First-principles data

Task: estimate the vdW-DF-cx result for As substituting for Te (site 5 of 5) in Ge2Sb4Se3Te5 in Cm (1 in 15).
Answer: calculated largest energy gap near the Fermi level 0.271 eV and calculated energy gap between occupied and unoccupied states 0.000 eV